DFT results

Calculations on SiCl₂N(CH₃)₂* → N(CH₃)₂* + SiCl₂* on Si-terminated Mo₃Si(110) with rev-vdW-DF2 (remark: not checked against measurements) yield a reaction energy with each species adsorbed separately of 0.38 eV.
With PBE0-D3(BJ)//ωB97X-D3(BJ), we obtain for the gas-phase dissociation Ru(EtCp)Me(CO)2 → Ru(EtCp)Me(CO) + CO (remark: not checked against measurements) a bond dissociation energy at 0 K of 2.23 eV.
With HISS, we obtain for H at an interstitial site in amorphous In-Ga-Zn oxide (In:Ga:Zn = 1:1:4 at. ratio) (156-atom sample no. 4, Fermi level at the conduction band minimum, against ½H2) (remark: a learned potential made the glass; the activation energy is too high, to judge by measurements) a ΔE_f(min) + ΔE_m(long-range) for charge state +1 of 0.73 eV.
With ωB97M-V/SMD//B3LYP-D4, we obtain for HF₂⁻-mediated Si–N bond breaking in the Si(NH₂)₃-NHSiF₃ cluster model of silicon nitride in water (3 further explicit waters, etchant at 1 mol/L, associative path) (remark: this method missed its lab check; probably overstates the barrier, as another protonated group would leave first; ωB97M-V's Si-N barriers are far below those from measured etch rates) a free energy of activation ΔG_act (25 °C, max. rise from reactants or any prior minimum) of 78.2 kJ mol⁻¹, a log10 k (Eyring, per bond, k in s⁻¹, 25 °C, 1 M etchant) of -0.9 and a base-10 logarithm of the second-order rate constant per bond in L/(mol·s) from the Eyring equation at 25 °C and infinite dilution of 4.9.
With LAK on r2SCAN geometries, we obtain for an O atom (bonded to 1 In, 1 Ga and 1 Zn; 2.56 Å from the defect) at an O vacancy holding one H (charge -1; as H on metal; the missing O was bonded to 2 In, 1 Ga and 1 Zn; nearest metals Zn at 1.7 Å, Ga at 1.7 Å, In at 2.0 Å, In at 2.3 Å and Zn at 3.2 Å) in non-crystalline InGaZnO₄ formed by cooling at 3 kelvin per picosecond (remark: such values missed their lab check; a learned potential made the glass; it may ionize in a larger cell; metals trap two of the electrons, and in HSE06 such forms are almost never as stable as charge +1) a NQCC C_Q for ¹⁷O of 4.58 MHz.
With transition-state theory on optB88-vdW//r2SCAN+rVV10, we obtain for (cyclopentadienyl)tris(dimethylamido)hafnium adsorbed on a full inhibitor layer of 3-hexyne (bound by hexyne → C6H9* + ½ H2; 3.2 per nm²), less one molecule per cell, on Ru (0001), bare (1.57 nm² cell) (remark: not checked against measurements; with estimated vibrations) an Arrhenius desorption activation energy of the intact molecule at 250 °C of 0.82 eV, a log10 k_des (k_des in s⁻¹) for desorption of the intact molecule at 150 °C of 9.4, a log10 k_des (k_des in s⁻¹) for desorption of the intact molecule at 250 °C of 11.2 and a log10 k_des (k_des in s⁻¹) for desorption of the intact molecule at 350 °C of 12.5.
With r2SCAN, we obtain for ZnO (hexagonal, P63mc) with 6.25% Lu occupancy on the Zn site (2.6×10²¹ cm⁻³) (periodic array of neutral dopants, at the undoped r2SCAN lattice, no spin-orbit coupling) (remark: not checked against measurements) a dopant-induced VB edge shift (host-core reference) of -0.009 eV, a Bloch character retained by the valence band edge of 77 %, a projection of the VBM state onto Lu of 0.2 %, a host-core-aligned shift of the conduction band minimum (CBM) with doping of -0.024 eV, an unfolded spectral weight of the conduction band minimum of 98 % and a Lu contribution to the conduction band minimum of 4.1 %.
Calculations on the gas-phase dissociative ionization e⁻ + AlCl3(NH3) → AlCl3⁺ + NH3 + 2 e⁻ with ωB97M-V//ωB97X-D3(BJ) (remark: not checked against measurements) yield an E_th (thermochemical, 0 K) of 12.95 eV.
With r2SCAN+rVV10, we obtain for the polar Pca2₁ phase of ZrO₂ with 3.12 cat.% Ba and compensating vacancies on 1.56% of O sites ((001) film at -2% biaxial strain, one quasi-random Zr31BaO63 cell, uniform polarization reversal with oxygen crossing the cation planes, through Pbcm) a V_TS per cation of 33.10 Å3 and a computed VBM–CBM gap (at the transition state) of 3.9 eV.
With rev-vdW-DF2//r2SCAN+rVV10, we obtain for tricarbonyl(trimethylenemethane)ruthenium adsorbed on a full inhibitor layer of butylphosphonic acid (bound by BuPO3H2 → PC4H10O3* + ½ H2; 5.4 per nm²) on W (110), bare (1.48 nm² cell) (remark: not checked against measurements) a molecular ΔE_ads (negative for binding) of -0.36 eV.
Calculations on the Ge_Ru defect 4.2 Å beneath the Al/Ru-terminated (110) surface of RuAl with r2SCAN+rVV10 on rescaled rev-vdW-DF2 geometries (remark: the same calculation in rev-vdW-DF2 missed its lab check on pure metals; the slab may have a lower magnetic state) yield a Ge-for-Ru substitution energy vs. solid germanium and ruthenium of 0.96 eV.
With r2SCAN+rVV10, we obtain for a free-standing (100) film of 6 cation layers cut from polar orthorhombic (Pca21) Hf0.5Zr0.5O2 (polar axis c, Hf and Zr in alternate planes, with 2 × (O replaced by 2 F) on each face per 26 Å² cell) (remark: not checked against measurements) a surface formation energy (mean of both faces, relative to the crystal and free HF and H2O at 0 K) of -1.1 J m-2, a relative energy ΔE with the bulk m-phase (P21/c) and isolated HF and H₂O at 0 K as reference states of -250.3 meV per cation, an E(parent bulk) − E(monoclinic P21/c bulk) of 38.7 meV per cation, a total-energy change per oxygen atom of the bare film replaced by 2 F, with uptake of HF and release of H₂O (exothermic if negative) of -2.358 eV, an E_vac at the face with positive polarisation charge referenced to E_vac at the face with negative polarisation charge of -0.11 eV and a change in ionization potential relative to the bare film (from the bulk VBM, averaged over both surfaces) of 1.53 eV.
Calculations on the oxygen–hydrogen complex (O_S–Hᵢ) in 2H-molybdenum disulfide [P6₃/mmc] (2H polytype, at the measured lattice, charge +1) with r2SCAN yield an average net Bader charge of 3 molybdenum atoms at a distance of 2.5 Å from the defect centre of 1.33 e, an average net Bader charge of 6 sulfur atoms at a distance of 3.1 Å from the defect centre of -0.63 e, a Bader partial charge q on one sulfur atom lying 3.2 Å from the defect center of -0.61 e, an average net Bader charge of 3 sulfur atoms at a distance of 3.5 Å from the defect centre of -0.66 e, a Bader partial charge q on one molybdenum atom lying 4.0 Å from the defect center of 1.26 e and an average net Bader charge of 5 sulfur atoms at a distance of 4.5 Å from the defect centre of -0.61 e.
With PBEsol ΔSCF on r2SCAN+rVV10 geometries, we obtain for a surface Al atom (bonded to 6 Ni and Al, and to 2 F of the adsorbate; 0.3 Å above the adsorbate-free surface's top heavy atom) beside reacted SF4 (split into S (on Al and Ni), 2 × F (on Al and Ni) and 2 × F (on Al)) on clean NiAl(110) (coverage 1.08 per nm²) (remark: its lab check passed, but had no case like this; its calibration, in a metal, may not carry over; other products may be lower) a BE(Al 2p3/2) relative to the Fermi edge with single-line experimental calibration of 73.35 eV.
With binary-encounter-Bethe (BEB) theory on Hartree-Fock orbitals with an ωB97M-V threshold, we obtain for gaseous MoOBr2 (name: dibromooxomolybdenum) (remark: not checked against measurements; Hartree-Fock's electronic state may differ from DFT's) a total electron-impact ionization cross section at 70 eV of 12.6 Å², a total electron-impact ionization cross section at 100 eV of 12.1 Å², a total electron-impact ionization cross section at 200 eV of 9.57 Å², a total electron-impact ionization cross section at 500 eV of 5.61 Å² and a total electron-impact ionization cross section at 1000 eV of 3.40 Å².
Calculations on an inhibitor layer of tris(dimethylamino)(methyl)silane (bound by SiMe(NMe2)3 + H* → SiC5H15N2* + C2H7N) on a-SiO₂ slab with 4.1 surface OH per nm² (1.45 nm² cell) with HSE06-D3(BJ)//r2SCAN+rVV10 (remark: r2SCAN+rVV10 missed its lab check on layers' densities and losses; one patch of a glass that a learned potential made; the slab has a lower form) yield a saturation coverage θ_sat (filled until no sites remain or further molecules gain over 0.7 eV less than the first) of 1.4 molecules per nm².
With LC-ωPBE-D3(BJ)/SMD//B3LYP-D4, we obtain for the aqueous cleavage of the Si-N bond of Si(OH)3-N(SiH3)2 (a cluster model of silicon nitride) by NH3 (3 further explicit waters, etchant at 1 mol/L, associative path) (remark: this method missed its lab check; the change with temperature is unreliable; ωB97M-V's Si-N barriers are far below those from measured etch rates) a log10 k (Eyring, per bond, k in s⁻¹, 80 °C, 1 M etchant) of -6.0.
Calculations on the initial uptake of HfCl4 with no inhibitor on pristine Cu(100) compared to a-SiO₂ with a surface OH density of 4.1 per nm² (precursor at 10 Pa) with transition-state theory on rev-vdW-DF2//r2SCAN+rVV10 (no better than guessing on published processes) (remark: this method missed its lab check on sticking probabilities; first steps on ideal surfaces, not a film's selectivity; one patch of a glass that a learned potential made; the limits are for a further step that takes 1 s or no time; the slab has a lower form; this approach missed its lab check on selectivity; uptake on Cu(100) may be too high) yield a lower limit of log_10[R_uptake(Cu(100))/R_uptake(SiO₂)] at 150 °C of -6.5, a lower limit of log_10[R_uptake(Cu(100))/R_uptake(SiO₂)] at 250 °C of -7.9, a lower limit of log_10[R_uptake(Cu(100))/R_uptake(SiO₂)] at 350 °C of -8.5, an upper end of the range of log10(rate on Cu(100) / rate on SiO₂) for uptake at 150 °C of 0.1, an upper end of the range of log10(rate on Cu(100) / rate on SiO₂) for uptake at 250 °C of 0.4 and an upper end of the range of log10(rate on Cu(100) / rate on SiO₂) for uptake at 350 °C of 1.0.
Calculations on monoclinic (P21/c) HfO2 with Sn on 6.25% of the cation sites (clamped to the polar phase's (001) plane at -2% biaxial strain, in its own lowest orientation, one quasi-random Hf30Sn2O64 cell) with r2SCAN+rVV10 yield an effective coordination number of Sn of 6.4, a mean Sn bond length of 2.090 Å, an effective coordination number of Hf of 6.7, a mean Hf bond length of 2.108 Å, an effective coordination number of O of 3.4 and a mean O bond length of 2.107 Å.
With LDA, we obtain for wurtzite AlN with Gd on 33.3% of the cation sites ((0001) film at +2% biaxial strain, one quasi-random Al32Gd16N48 cell) (remark: not checked against measurements) a unit-cell parameter a of 3.393 Å and a lattice constant c of 5.066 Å.
With optB88-vdW//rev-vdW-DF2, we obtain for MoOBr3 [P21/c] (remark: open d shells are described poorly without a U; only collinear orders in a small cell were searched) a net magnetisation per formula unit of 0.00 μ_B and a maximum local magnetic moment of 0.72 μ_B.
With r2SCAN, we obtain for a Zn atom (bonded to 4 O; 3.24 Å from the defect) at an O vacancy holding two H (charge 0; as two H on metals; the missing O was bonded to 2 In and 1 Zn; nearest metals In at 2.1 Å, In at 2.1 Å, Zn at 2.2 Å, In at 3.2 Å and Zn at 3.2 Å) in amorphous phase of In-Ga-Zn-O with 5:1:3 cation stoichiometry (remark: such values missed their lab check; a learned potential made the glass) a ⁶⁷Zn NQCC (C_Q) of -19.8 MHz and an EFG asymmetry parameter η of 0.51.
Calculations on fluorine at the sulfur position (FS) in 2H-tungsten disulfide [P6₃/mmc] with HSE06 (remark: this method missed its lab check) yield a donor level (+/0) above E_v of 0.61 eV, a donor ionization energy (+/0) of 0.98 eV, an acceptor ionization energy (0/−) of 1.35 eV and an acceptor level (0/−) below E_c of 0.24 eV.
Calculations on an H atom (neighbours Ga at 1.62 Å (which has 4 O), Ga at 2.04 Å (4 O), Ga at 2.18 Å (4 O); nearest O at 2.44 and 2.45 Å) at an O vacancy holding one H (charge +1; as H on metal; the missing O was bonded to 3 Ga; nearest metals Ga at 1.7 Å, Ga at 2.0 Å, Ga at 2.0 Å, Ga at 2.9 Å and Ga at 3.1 Å) in amorphous Ga₂O₃ (a-Ga₂O₃) with HSE06 on r2SCAN geometries (remark: such values missed their lab check, which had only other elements; a learned potential made the glass) yield a ²H quadrupole coupling C_Q (eQV_zz/h) of 0.070 MHz and an EFG asymmetry parameter η of 0.35.
Calculations on C₄RuSc₃ [Immm] (r2SCAN structure, axes a < b < c) with r2SCAN with spin–orbit coupling + Boltzmann transport with a constant relaxation time (remark: the same calculation in r2SCAN missed its lab check on Hall coefficients for a constant mean free path; the lattice has imaginary phonons at 295 K in one or more functionals; the mean Hall coefficient's sign depends on the scattering that is assumed; so anisotropic that a polycrystal's value can lie far from the mean) yield an ordinary low-field Hall coefficient R_H for B ∥ a at 295 K (negative for electrons) of 3.39 ×10⁻¹⁰ m³/C, a weak-field ordinary Hall coefficient at 295 K with the magnetic field along the b axis of 9.09 ×10⁻¹⁰ m³/C, a normal Hall coefficient at 295 K in a weak magnetic field parallel to c (negative for n-type conduction) of 2.85 ×10⁻¹⁰ m³/C and a direction-averaged initial slope dρ_H/dB of the ordinary Hall resistivity at 295 K (negative if electron-like) of 5.11 ×10⁻¹⁰ m³/C.
Calculations on SiPh(OMe)3 adsorbed on hydroxylated α-Al2O3(0001), with 15.3 bridging OH per nm² (coverage 0.73 per nm², intact) with HSE06-D3//r2SCAN+rVV10 (remark: not checked against measurements) yield an adsorption energy E_ads (negative = exothermic) of -1.26 eV.
With r2SCAN with HSE06 band edges, we obtain for ruthenium at the yttrium position (RuY) in Al₃N₄Y [Cm] (an ordered alloy, with the pure elements as reservoirs) (remark: not checked against measurements) a formation energy (E_F = E_g/2) of 4.09 eV and a preferred defect charge q with the electron chemical potential at mid-gap of 1 e.
With r2SCAN, we obtain for an In atom (bonded to 5 O; 3.19 Å from the defect) at interstitial H (charge -1; as a hydroxyl; nearest metals Zn at 2.3 Å, Zn at 2.5 Å, Zn at 2.6 Å, In at 2.9 Å and Zn at 2.9 Å) in amorphous phase of In-Ga-Zn-O with 1:1:2 cation stoichiometry (remark: not checked against measurements; a learned potential made the glass; it may ionize in a larger cell; metals trap two of the electrons, and in HSE06 such forms are almost never as stable as charge +1; includes a lasting rearrangement of the glass; without the cell's charged background, about 0.2 eV higher per unit of positive charge; with the core hole its sign may differ) an initial-state contribution to the In 1s binding energy shift from the average over In atoms in the defect-free film of 0.32 eV and an initial-state In 1s core-level binding energy shift relative to the same atom in the defect-free structure of 0.56 eV.
With r2SCAN, we obtain for an O atom (bonded to 1 In and 3 Zn; 3.06 Å from the defect) at interstitial H (charge -1; as a hydroxyl; nearest metals Zn at 2.4 Å, Zn at 2.4 Å, Zn at 2.6 Å, Zn at 2.8 Å and Zn at 2.9 Å) in amorphous In-Zn-O with In:Zn = 1:5 (remark: not checked against measurements; a learned potential made the glass; it may ionize in a larger cell; metals trap two of the electrons, and in HSE06 such forms are almost never as stable as charge +1; includes a lasting rearrangement of the glass; without the cell's charged background, about 0.2 eV higher per unit of positive charge; with the core hole its sign may differ) an initial-state contribution to the O 1s binding energy shift from the average over O atoms in the defect-free film of -0.13 eV and an initial-state O 1s core-level binding energy shift relative to the same atom in the defect-free structure of -0.28 eV.
With optB88-vdW//rev-vdW-DF2, we obtain for scission of surface-bound Co(PF₃)₂ into surface-bound Co(PF₃) and PF₃ on the Al/Co termination of CoAl(110) (remark: the same calculation in rev-vdW-DF2 missed its lab check; an earlier saddle may be higher; the saddle is mainly another motion than the bond's breaking) a barrier height from the adsorbed reactant to the transition state of 0.28 eV.
With HSE06 on r2SCAN geometries, we obtain for Cr on Ga's site at the threading screw (c-type) dislocation in gallium nitride [P6₃mc] (Burgers vector [0001], line along [0001], lowest core structure found, one defect per 10.4 Å of line) (remark: not checked against measurements) a stable q (core site, E_F − E_V = E_g/2) of 1 e, a most stable charge state in the bulk with the Fermi level at mid-gap of 1 e, an ε(+1/0) − E_VBM,bulk at the core of 1.85 eV, an ε(0/-1) − E_VBM,bulk at the core of 2.73 eV, a (+1/0) transition level above the bulk valence band maximum for the defect in bulk material of 2.01 eV and a (0/-1) transition level above the bulk valence band maximum for the defect in bulk material of 3.01 eV.
Calculations on gaseous WO with ωB97M-V//PBE0-D3(BJ) (remark: spin-orbit coupling is treated only roughly; a ground state's spin is unsure) yield an E(BS singlet) − E(triplet) of 38.8 kJ mol⁻¹.